DFT results

* tungsten hydride (W4H3) in I-43d, cubic, (110) surface: r2SCAN meta-GGA (remark: perhaps lowered by a distortion) E_surf 0.53 J m-2
* lautite (CuAsS) in Pnma, orthorhombic, (201) surface: r2SCAN meta-GGA E_surf 0.46 J m-2
* lithium vanadium molybdenum nitride (Li2VMo3N6) in P63/mcm, hexagonal, (11-24) surface: r2SCAN meta-GGA E_surf 2.32 J m-2
* Ta4Mn5CoAl2 in P-4m2, (110) surface: r2SCAN meta-GGA E_surf 2.36 J m-2
* B1 C2 Li1 O6 in C2, monoclinic, (10-1) surface: r2SCAN meta-GGA E_surf 0.63 J m-2
* PtThO in P4/nmm, (101) surface: r2SCAN meta-GGA E_surf 1.12 J m-2
* As1 K1 Mn2 Te1 in I4mm, tetragonal, (105) surface: r2SCAN+rVV10 (remark: may be polar) E_surf 0.57 J m-2
* Mn-Ir-Pt compound Mn2IrPt in Cmmm, orthorhombic, (021) surface: r2SCAN meta-GGA E_surf 2.06 J m-2
* Ge1 Mo1 O4 in P2/c, monoclinic, (100) surface: r2SCAN meta-GGA E_surf 0.89 J m-2
* sodium tin selenide (Na2Sn2Se3) in Cc, monoclinic, (20-1) surface: r2SCAN+rVV10 E_surf 0.31 J m-2
* Li3In3Sn5 in R3m, (10-17) surface: r2SCAN+rVV10 E_surf 0.64 J m-2
* yttrium zinc aluminum selenide (YZn2AlSe5) in R3m, rhombohedral, (10-11) surface: r2SCAN+rVV10 E_surf 0.50 J m-2
* silver tin fluoride (Ag6SnF12) in R-3, rhombohedral, (11-20) surface: r2SCAN meta-GGA E_surf 0.28 J m-2
* phosphorus pentachloride (PCl5) in P4/nmm, tetragonal, (301) surface: r2SCAN+rVV10 (remark: perhaps lowered by a distortion) E_surf 0.20 J m-2
* thorium gold bismuth arsenide (Th4AuBi2As) in P4/mmm, tetragonal, (101) surface: r2SCAN+rVV10 E_surf 1.05 J m-2
* cesium lead zinc oxide (Cs2PbZnO4) in I-4, tetragonal, (101) surface: r2SCAN meta-GGA (remark: may be polar) E_surf 0.47 J m-2
* Zr-Rh-Pt compound ZrRh2Pt in P4/mmm, tetragonal, (111) surface: r2SCAN meta-GGA E_surf 2.27 J m-2
* NaBiTc2O6 in Pmn21, (110) surface: r2SCAN+rVV10 E_surf 1.75 J m-2
* strontium titanium ruthenium nitride (Sr2Ti2RuN5) in Immm, orthorhombic, (011) surface: r2SCAN meta-GGA E_surf 1.33 J m-2
* Ca2 F12 Li2 Nd1 Y1 in P3, trigonal, (10-11) surface: r2SCAN meta-GGA E_surf 0.77 J m-2
* calcium scandium osmium oxide (Ca2ScOsO6) in P21/c, monoclinic, (11-1) surface: r2SCAN meta-GGA E_surf 1.47 J m-2
* iron silicide (Fe9Si) in R-3m, rhombohedral, (01-12) surface: r2SCAN meta-GGA E_surf 2.52 J m-2
* lithium iron nitride (LiFe4N4) in P21/m, monoclinic, (001) surface: r2SCAN meta-GGA E_surf 0.99 J m-2
* molybdenum iron aluminum silicide (MoFe3Al6Si2) in P4/mmm, tetragonal, (001) surface: r2SCAN meta-GGA E_surf 1.69 J m-2
* Ca5Fe6O14 in Cm, (100) surface: r2SCAN meta-GGA (remark: may be polar) E_surf 0.89 J m-2
* Bi2 O21 S6 in P-1, triclinic, (001) surface: r2SCAN+rVV10 E_surf 0.22 J m-2
* D019 Fe3Ga in P63/mmc, (10-10) surface: r2SCAN meta-GGA E_surf 1.75 J m-2
* manganese beryllium boride (Mn5BeB2) in I4/mcm, tetragonal, (101) surface: r2SCAN meta-GGA E_surf 2.64 J m-2
* Bi1 Fe1 Mo1 O7 Sb1 in Cc, monoclinic, (010) surface: r2SCAN+rVV10 E_surf 0.95 J m-2
* AgCu2AsS4 in I-4, (102) surface: r2SCAN+rVV10 (remark: may be polar) E_surf 0.47 J m-2
* Cs4(CN)Cl3 in Aem2, (010) surface: r2SCAN meta-GGA E_surf 0.21 J m-2
* LaGaAl in P3m1, (10-15) surface: r2SCAN meta-GGA E_surf 1.01 J m-2